Calculations on Ta5SnB2 in #140 with DFT (r2SCAN) yield a volume per atom of 15 A^3/atom.
With r²SCAN+U, we obtain for CaV2(HPO4)(PO4)2 in #14 a volume per atom of 11 A^3/atom.